r²SCAN+U run on SrCo4O8 (No. 12), temperature: 300 K finished: 3rd-order/2nd-order force ratio in percent for thermal displacements with classical statistics = 13, percent of heat-carrying phonon scattering due to four-phonon processes = 4, percentage contribution of tunneling to thermal conductivity = 2
r²SCAN run on CeVO4Cl (No. 12), temperature: 600 K finished: 3rd-order/2nd-order force ratio in percent for thermal displacements with classical statistics = 21, percent of heat-carrying phonon scattering due to four-phonon processes = 26, percentage contribution of tunneling to thermal conductivity = 34
r²SCAN run on MnAlSi (No. 62), temperature: 300 K finished: 3rd-order/2nd-order force ratio in percent for thermal displacements with classical statistics = 11, percent of heat-carrying phonon scattering due to four-phonon processes = 5, percentage contribution of tunneling to thermal conductivity = 2
r²SCAN run on BeCdSi2As4 (No. 82), temperature: 300 K finished: 3rd-order/2nd-order force ratio in percent for thermal displacements with classical statistics = 16, percent of heat-carrying phonon scattering due to four-phonon processes = 9, percentage contribution of tunneling to thermal conductivity = 0.00
r²SCAN+rVV10 run on Ba3Mg2Sb4 (No. 12), temperature: 300 K finished: 3rd-order/2nd-order force ratio in percent for thermal displacements with classical statistics = 21, percent of heat-carrying phonon scattering due to four-phonon processes = 12, percentage contribution of tunneling to thermal conductivity = 4
r²SCAN+U run on MgZnMnO4 (No. 74), temperature: 300 K finished: 3rd-order/2nd-order force ratio in percent for thermal displacements with classical statistics = 15, percent of heat-carrying phonon scattering due to four-phonon processes = 5, percentage contribution of tunneling to thermal conductivity = 2
r²SCAN run on InSiO3 (No. 162), temperature: 600 K finished: 3rd-order/2nd-order force ratio in percent for thermal displacements with classical statistics = 16, percent of heat-carrying phonon scattering due to four-phonon processes = 5, percentage contribution of tunneling to thermal conductivity = 5
r²SCAN run on ZrSnO4 (No. 65), temperature: 600 K finished: 3rd-order/2nd-order force ratio in percent for thermal displacements with classical statistics = 19, percent of heat-carrying phonon scattering due to four-phonon processes = 7, percentage contribution of tunneling to thermal conductivity = 4
r²SCAN+rVV10 run on SrCaMgAsP (Cmc21), at 300 K finished: 3rd-order/2nd-order force ratio in percent for thermal displacements with classical statistics = 17, percent of heat-carrying phonon scattering due to four-phonon processes = 9, percentage contribution of tunneling to thermal conductivity = 4
r²SCAN run on La2W3O12 (lanthanum(III) tungstate) (No. 15), temperature: 600 K finished: 3rd-order/2nd-order force ratio in percent for thermal displacements with classical statistics = 20, percent of heat-carrying phonon scattering due to four-phonon processes = 20, percentage contribution of tunneling to thermal conductivity = 44
r²SCAN+rVV10 run on Ag2SiTe3 (Cmc21), at 300 K finished: 3rd-order/2nd-order force ratio in percent for thermal displacements with classical statistics = 23, percent of heat-carrying phonon scattering due to four-phonon processes = 30, percentage contribution of tunneling to thermal conductivity = 18
r²SCAN run on thortveitite-type yttrium disilicate, temperature: 300 K finished: 3rd-order/2nd-order force ratio in percent for thermal displacements with classical statistics = 13, percent of heat-carrying phonon scattering due to four-phonon processes = 14, percentage contribution of tunneling to thermal conductivity = 3
r²SCAN run on hexagonal Mn3Ga, temperature: 300 K finished: 3rd-order/2nd-order force ratio in percent for thermal displacements with classical statistics = 17, percent of heat-carrying phonon scattering due to four-phonon processes = 14, percentage contribution of tunneling to thermal conductivity = 4
r²SCAN run on orthorhombic CaNbO3, temperature: 300 K finished: 3rd-order/2nd-order force ratio in percent for thermal displacements with classical statistics = 16, percent of heat-carrying phonon scattering due to four-phonon processes = 8, percentage contribution of tunneling to thermal conductivity = 9
r²SCAN run on CaAl4O7 (C2/c), at 600 K finished: 3rd-order/2nd-order force ratio in percent for thermal displacements with classical statistics = 19, percent of heat-carrying phonon scattering due to four-phonon processes = 17, percentage contribution of tunneling to thermal conductivity = 31
r²SCAN run on wurtzite-stannite copper zinc silicon selenide, temperature: 600 K finished: 3rd-order/2nd-order force ratio in percent for thermal displacements with classical statistics = 30, percent of heat-carrying phonon scattering due to four-phonon processes = 22, percentage contribution of tunneling to thermal conductivity = 8